According to the study of doping limits (r2SCAN, against HSE06's band edges), BaSrTaNbO7 [Cm] has a n-type doping limit below the conduction-band bottom of -0.83 eV.
According to the study of doping limits (r2SCAN, against HSE06's band edges), LiP3H2 [Pna21] has a n-type doping limit below the conduction-band bottom of 0.51 eV, a p-type doping limit above the valence-band top of 0.81 eV and a lower doping limit of 0.51 eV.
According to the study of doping limits (r2SCAN, against HSE06's band edges), K3AuO2 [Ibam] has a n-type doping limit below the conduction-band bottom of 1.44 eV.
At the the study of doping limits (r2SCAN+rVV10, against HSE06's band edges) level, ZnIn2(P2S6)2 [P2/c] shows a n-type doping limit below the conduction-band bottom of 1.04 eV.
According to the study of doping limits (r2SCAN, against HSE06's band edges), CaIn2Se4 [Fddd] has a n-type doping limit below the conduction-band bottom of 0.47 eV.
At the the study of doping limits (r2SCAN+rVV10, against HSE06's band edges) level, ordered GeTe0.875Se0.125 [R3m] shows a n-type doping limit below the conduction-band bottom of 0.54 eV and a p-type doping limit above the valence-band top of -0.48 eV.
At the the study of doping limits (r2SCAN, against HSE06's band edges) level, Li3CuO2 [P42/mcm] shows a n-type doping limit below the conduction-band bottom of 2.52 eV and a p-type doping limit above the valence-band top of -1.85 eV.
At the the study of doping limits (r2SCAN, against HSE06's band edges) level, TiSn7O16 [Immm] shows a n-type doping limit below the conduction-band bottom of -1.43 eV and a p-type doping limit above the valence-band top of 0.81 eV.
At the the study of doping limits (r2SCAN, against HSE06's band edges) level, Li2GeSe3 [Cmc21] shows a n-type doping limit below the conduction-band bottom of 0.49 eV.
At the the study of doping limits (r2SCAN+rVV10, against HSE06's band edges) level, LiNbSeS [Pnma] shows a n-type doping limit below the conduction-band bottom of 0.64 eV and a p-type doping limit above the valence-band top of -1.97 eV.
At the the study of doping limits (r2SCAN+rVV10, against HSE06's band edges) level, ordered MgTe0.25Se0.75 [R3m] shows a n-type doping limit below the conduction-band bottom of -0.62 eV, a p-type doping limit above the valence-band top of -0.07 eV and a higher doping limit of -0.07 eV.
According to the study of doping limits (r2SCAN+rVV10, against HSE06's band edges), Ga2HfSe4 [P3m1] has a n-type doping limit below the conduction-band bottom of -1.28 eV.